Simulation summary

NaIF$_4$ (space group I4/mcm) by r²SCAN → calculated direct band gap with SOC 3.11 eV